DFT results

TaPt₇ in P6̄m2, (101̄0) surface plane by r²SCAN → surface energy 1.66 J/m2